Computed values

| Formula | Symmetry | Method | Remark | Bulk modulus divided by modulus of rigidity | Longitudinal elastic wave velocity (vl) [km/s] | Shear wave velocity [km/s] | Average sound speed v_avg [km/s] | T_Debye [K] | Theoretical minimum κL [W/m-K] | lab value |
|---|---|---|---|---|---|---|---|---|---|---|
| C19H24Cl2N2O9 | P1 | r²SCAN+rVV10 | - | 2.49 | 3.69 | 1.88 | 2.11 | 299 | 0.94 | - |
| intermetallic Fe3Ni | P2/m | r2SCAN | metallic, and in good metals electrons carry most of the heat | 2.29 | 6.03 | 3.17 | 3.54 | 467 | 1.4 | - |
| vanadium monoxide | Pmmn | r²SCAN+U | - | 1.71 | 7.59 | 4.35 | 4.83 | 667 | 2.0 | VO (Fm-3m): Debye temperature 614 K |
| intermetallic RhIr4 | I4/m | r2SCAN | metallic, and in good metals electrons carry most of the heat | 1.61 | 5.66 | 3.30 | 3.66 | 451 | 1.2 | - |
| nickel cobalt telluride (NiCo2Te4) | C2/m | r2SCAN | metallic, and in good metals electrons carry most of the heat | 1.70 | 3.98 | 2.29 | 2.54 | 278 | 0.64 | - |
| La3YCu4 | P4/mmm | r2SCAN | metallic, and in good metals electrons carry most of the heat | 2.53 | 3.70 | 1.88 | 2.11 | 220 | 0.51 | - |
| Pr3InO | Pm-3m | r2SCAN | metallic, and in good metals electrons carry most of the heat | 1.71 | 4.34 | 2.49 | 2.76 | 280 | 0.60 | - |
| intermetallic Ti2Co3 | I4/mmm | r2SCAN | metallic, and in good metals electrons carry most of the heat | 1.77 | 6.35 | 3.60 | 4.01 | 509 | 1.4 | - |
| magnesium indium chromium sulfide (Mg2InCr3S8) | R-3m | r2SCAN | - | 2.41 | 6.08 | 3.14 | 3.52 | 388 | 0.94 | - |
| copper iron vanadium oxide (CuFe2V3O12) | P-1 | r²SCAN+U | - | 2.31 | 5.75 | 3.01 | 3.37 | 427 | 1.2 | - |
| intermetallic W2Rh3Ir3 | P-6m2 | r2SCAN | metallic, and in good metals electrons carry most of the heat | 1.95 | 5.67 | 3.13 | 3.48 | 428 | 1.1 | - |
| intermetallic La3Pd2PtIn3 | P-62m | r2SCAN | metallic, and in good metals electrons carry most of the heat | 3.64 | 3.59 | 1.61 | 1.81 | 187 | 0.45 | - |
| intermetallic La2FeIn8 | P4/mmm | r2SCAN | metallic, and in good metals electrons carry most of the heat | 1.74 | 3.70 | 2.11 | 2.35 | 238 | 0.51 | - |
| La2Ti3O9 | P-1 | r2SCAN | - | 3.36 | 6.02 | 2.78 | 3.13 | 394 | 1.2 | - |
| yttrium silver chromium oxide (YAgCr2O8) | I-4 | r2SCAN | - | 2.61 | 5.66 | 2.85 | 3.19 | 415 | 1.2 | - |
| MgCdS2 | P-4m2 | r2SCAN | - | 3.18 | 4.95 | 2.33 | 2.62 | 271 | 0.64 | - |
| Mo5RhIr4 | P4/mmm | r2SCAN | metallic, and in good metals electrons carry most of the heat | 1.75 | 6.12 | 3.49 | 3.88 | 471 | 1.2 | - |
| intermetallic SrPt2ZnGa2 | P-3m1 | r2SCAN | metallic, and in good metals electrons carry most of the heat | 3.21 | 3.64 | 1.71 | 1.93 | 213 | 0.54 | - |
| ScRhO3 | P21/c | r2SCAN | - | 2.72 | 7.17 | 3.56 | 4.00 | 545 | 1.7 | - |
| intermetallic Ti3MoRh | Cmcm | r2SCAN | metallic, and in good metals electrons carry most of the heat | 1.87 | 5.71 | 3.19 | 3.55 | 424 | 1.1 | - |
| Sm4O4Se3 | Amm2 | r2SCAN | - | 2.60 | 4.44 | 2.24 | 2.51 | 279 | 0.69 | - |
| intermetallic Hf5Fe4In | P4/mmm | r2SCAN | metallic, and in good metals electrons carry most of the heat | 2.19 | 4.17 | 2.22 | 2.48 | 289 | 0.73 | - |
| Ti3Mn2Al3 | Immm | r2SCAN | metallic, and in good metals electrons carry most of the heat | 1.48 | 6.40 | 3.82 | 4.22 | 506 | 1.3 | - |
| LaMgZn10 | Pmmm | r2SCAN | metallic, and in good metals electrons carry most of the heat | 1.88 | 4.49 | 2.50 | 2.79 | 323 | 0.80 | - |